{"compound": "amorphous SiO₂ with 4.1 OH per 100 Å² of surface", "system": "reaction O-H* + Mo(cht)(CO)3 → O-Mo(CO)3(cht·H)* (Mo(cht)(CO)3 = tricarbonyl(cycloheptatriene)molybdenum) at a full inhibitor layer of trimethoxy(propyl)silane (bound by Si(nPr)(OMe)3 + H* → SiC5H13O2* + CH4O; 2.8 per nm²), 1.45 nm² supercell, gas pressure 10 Pa", "method": "transition-state theory on rev-vdW-DF2//r2SCAN+rVV10", "remark": "not checked against measurements; from a constrained structure, not a true saddle; one patch of a glass that a learned potential made; the final products' energy is unknown; the slab has a lower form; with estimated vibrations", "log10 of the site-normalized net reaction rate in s⁻¹ at 150 °C, with competing channels neglected": -29.8, "log10 of the site-normalized net reaction rate in s⁻¹ at 250 °C, with competing channels neglected": -24.4, "log10 of the site-normalized net reaction rate in s⁻¹ at 350 °C, with competing channels neglected": -20.7}